- layered hexagonal (held flat) AlN with Sc on 16.7% of the cation sites, clamped to the wurtzite phase's (0001) plane at -1% biaxial strain, one quasi-random Al40Sc8N48 cell: r²SCAN+rVV10 (remark: not checked against measurements) total energy relative to the wurtzite-structure film 408.0 meV per formula unit
- layered hexagonal phase of GaN with a scandium cation fraction of 8.33%, constrained to stay flat, clamped to the wurtzite phase's (0001) plane at 0% biaxial strain, one quasi-random Ga44Sc4N48 cell: DFT (PBEsol) (remark: not checked against measurements) total energy relative to the wurtzite-structure film 488.6 meV per formula unit